DFT-r2SCAN predicts that Cu$_5$ZnAl$_4$ (P4/mmm) has a width of hyperbolic range of 0.00 eV and a mean interband ε2 from 800 to 2500 nm of 38.

DFT-r2SCAN predicts that BaCu$_5$In (I-4m2) has a nearest neighbours (Cu–Cu) of 2.46 Å, a nearest neighbours (Cu–In) of 2.67 Å and a nearest neighbours (Ba–Cu) of 3.01 Å.

DFT-r2SCAN gives Zr$_3$Pt$_2$ (P4/mbm) a plasma frequency of 2.87 eV, a rms Fermi velocity of 2.52 ×10⁵ m/s, a resistivity times mean free path of 16.5 ×10⁻¹⁶ Ω m², a lowest plasma frequency of 2.26 eV, a highest plasma frequency of 3.81 eV and a resistivity times mean free path along best axis of 9.92 ×10⁻¹⁶ Ω m².

DFT-r2SCAN predicts that ScCoSn (P-62m) has a largest spin moment within a sphere of 1.22 μB.

DFT-HSE06 gives Be$_2$I$_3$Cl (Cm) a calculated band gap of 5.23 eV.

r²SCAN+rVV10 gives Ca$_3$GaP (Pnma) a permittivity at 633 nm (ε1) of 0.50 and a permittivity at 633 nm (ε2) of 12.

r²SCAN+rVV10 predicts that K$_3$CeU$_3$S$_8$ (R-3m) has a states at the Fermi level of 0.32 per eV per atom.

DFT-r2SCAN gives Hf₂NbVGe₂ (hafnium niobium vanadium germanide) (#71) a volume of 17.3 Å³/atom.

DFT-HSE06 predicts that AgPuH2Br8 (P-1) has a calculated band gap of 0.81 eV.

r²SCAN+U gives MgCrSiO$_5$ (C2/c) an energy of formation of -2.66 eV/atom.

DFT-r2SCAN predicts that TiMnRuGe (I-4m2) has an absorption of a small sphere in water (400 to 700 nm) of 9.3 μm²/μm³ and an absorption of a small sphere in water (700 to 1350 nm) of 4.0 μm²/μm³.

DFT-r2SCAN predicts that LaAgAuSn (F-43m) has an energy of formation of -0.58 eV/atom.

r²SCAN+rVV10 predicts that K$_5$AgO$_2$Se (P4/mmm) has a volume of 27.8 Å³/atom.

DFT-r2SCAN gives FrY(SeO4)2 (P-3) a field gradient Vzz (Fr) of 13.7 ×10²¹ V/m², a field gradient's asymmetry (Fr) of 0.00, a field gradient Vzz (Y) of -1.84 ×10²¹ V/m², a field gradient's asymmetry (Y) of 0.00, a field gradient Vzz (Se) of -6.14 ×10²¹ V/m² and a field gradient's asymmetry (Se) of 0.00.

DFT-r2SCAN predicts that CaLa$_3$S$_4$ (Cmmm) has an elastic constant (C44) of 28.1 GPa, an elastic constant (C55) of 80.5 GPa and an elastic constant (C66) of 27.6 GPa.

r²SCAN+U predicts that Ba$_2$CuZnMn$_2$F$_{14}$ (C2/c) has a density of 4.94 g/cm³.

DFT-HSE06 gives KLiWBr6 (P-31c) a calculated band gap of 1.05 eV.

DFT-r2SCAN gives CoPdZn$_2$ (P4/mmm) an energy of formation of -0.26 eV/atom.

DFT-r2SCAN gives CaCuZnSi2 (I-4m2) a field gradient Vzz (Si) of 0.81 ×10²¹ V/m² and a field gradient's asymmetry (Si) of 0.53.

DFT-r2SCAN gives Na$_4$CeY$_3$S$_8$ (R-3m) a mean electron mass of 0.71 m_e.

DFT-r2SCAN predicts that L12 YbPd$_3$ has a field gradient Vzz (Yb) of 0.00 ×10²¹ V/m², a field gradient Vzz (Pd) of -8.63 ×10²¹ V/m², a field gradient's asymmetry (Pd) of 0.00, a quadrupole coupling size (Pd) of 138 MHz and a highest NQR line (Pd) of 41.3 MHz.

DFT-r2SCAN predicts that LaNi$_4$Cu$_8$ (I4/mmm) has a unscreened plasma energy of free electrons of 3.59 eV, a least unscreened plasma energy over polarisations of 3.50 eV, a lowest plasmon of 9.15 eV, a plasmonic quality −ε1/ε2 at 633 nm of 0.18, a sunlight absorbed by an opaque piece of 37 % and a daylight through a 10 nm film of 24 %.

r²SCAN+rVV10 gives C2H3KS3 (P21/c) a bulk over shear modulus of 1.92, a longitudinal sound speed of 3.44 km/s, a transverse sound speed of 1.91 km/s, a mean sound speed of 2.12 km/s, a Debye temperature of 244 K and a minimum lattice thermal conductivity of 0.60 W/(m K).

DFT-r2SCAN predicts that Fe$_3$Rh$_2$ (C2/m) has a magnetisation of 1.98 T and a spin polarisation at Fermi level of -47 %. As measured, Fe0.6Rh0.4 (alloy) has a saturation moment per atom of 2.26 μB (0 K).